Computed values

Q: What does HSE06 ΔSCF on r2SCAN geometries give for the O atom (of those within 4 Å) whose 1s level changes most at an O vacancy holding one H (charge -1; with two electrons trapped on metals) in amorphous In-Ga-O with In:Ga = 3:1 (remark: not checked against measurements; a learned potential made the glass; without the cell's charged background, about 0.2 eV higher per unit of positive charge; most sites may ionize in a larger cell; some sites include a lasting rearrangement of the glass; most sites are probably less stable than at charge +1)?
A: The mean O 1s binding energy of 9 sites minus that of all O atoms in the defect-free film is -0.29 eV, the shift in O 1s core-electron binding energy (ΔCEBE) from the O average of the film without defects, minimum of 9 sites is -0.93 eV, the O 1s BE shift vs. the defect-free film's O mean (highest of 9 sites) is 0.47 eV, the O 1s core-level binding energy shift relative to the O average in the defect-free film, averaged over the 4 sites bonded to 2 In and 1 Ga is -0.10 eV and the O 1s BE shift vs. the defect-free film's O mean (average of the 4 sites with 3 In as bonded neighbors) is -0.57 eV.